Simulation summary

Calculations on SnHgNa2S4 (I-4, #82) with HSEsol yield a magnetic moment of 0.00 μB per atom.
With r²SCAN+rVV10, from the optical spectrum, we obtain for Bi2SnPd6 (Pnma, #62) (wavelength: 633, thickness: 10) a plasma energy of the free electrons of 3.44 eV.
Calculations on Sn2InS4 (R-3m, #166) with r²SCAN+rVV10 yield a formation energy of -0.54 eV per atom.
With Boltzmann equation in r²SCAN, with La's mass set to 300, we obtain for La2MgTiO6 (lanthanum magnesium titanate) (P2_1/c, #14) (temperature: 300, mass of: La, mass: 300.0) a share of the lattice thermal conductivity that is tunnelling between modes at 300 K by the Boltzmann equation in r2SCAN, with one element's mass changed of 11.53 %, a share of the heat-carrying phonons' scattering that is by four-phonon collisions at 300 K by the Boltzmann equation in r2SCAN, with one element's mass changed of 10.2 %, a free path beyond which half of the heat is carried at 300 K by the Boltzmann equation in r2SCAN, with one element's mass changed of 67.9 nm, a lattice thermal conductivity along a at 300 K by the Boltzmann equation in r2SCAN, with one element's mass changed of 4.78 W/(m K), a lattice thermal conductivity along b at 300 K by the Boltzmann equation in r2SCAN, with one element's mass changed of 3.73 W/(m K) and a lattice thermal conductivity along c at 300 K by the Boltzmann equation in r2SCAN, with one element's mass changed of 4.58 W/(m K).
With r²SCAN+rVV10, we obtain for As3Se4 (C2/m, #12) a computed band gap of 0.00 eV.
Calculations on Rh4TaSc3 (Im-3m, #229) with r2SCAN meta-GGA yield a volume of 16.4 Å³ per atom.
Calculations on InAgGeSe4 (I-4, #82) with HSE06+D3 yield a volume of 25.0 Å³ per atom.
With r²SCAN+rVV10, we obtain for Ca7Bi3O2 (Cmmm) a formation energy of -1.70 eV per atom.
With Boltzmann equation in r²SCAN+U, we obtain for Fe8MnZn3O16 (P-4m2, #115) a share of the lattice thermal conductivity that is tunnelling between modes at 300 K by the Boltzmann equation in r2SCAN+U of 3.00 % and a mean width of the phonons, as a share of their frequency, at 300 K by the Boltzmann equation in r2SCAN+U of 1.90 %.
With HSE06 hybrid DFT, we obtain for AgPN2 (I-42d) a computed least direct gap of 4.20 eV.
Calculations on Sn4As3 (R3m) with r²SCAN+rVV10 yield a shear modulus of 26 GPa and a Young's modulus of 65 GPa.
With r2SCAN meta-GGA, we obtain for InLu2 (P6_3/mmc, #194) a computed band gap of 0.00 eV.
Calculations on a CoK6S4(10-10) slab (P6_3mc, #186) with r2SCAN meta-GGA yield an ionization energy of 2.04 eV.
Calculations on Ir3Pu2Ge (R-3m, #166) with r2SCAN meta-GGA yield a volume of 17.9 Å³ per atom.
Calculations on Sn2Sc2Ca2O (I4/mmm, #139) with Boltzmann equation in r²SCAN yield a share of the lattice thermal conductivity that is tunnelling between modes at 300 K by the Boltzmann equation in r2SCAN of 2.85 % and a mean width of the phonons, as a share of their frequency, at 300 K by the Boltzmann equation in r2SCAN of 1.65 %.
Calculations on 2H-LiTaS2 (P63/mmc) with r²SCAN+rVV10 yield a shear modulus of 68 GPa and a Young's modulus of 165 GPa.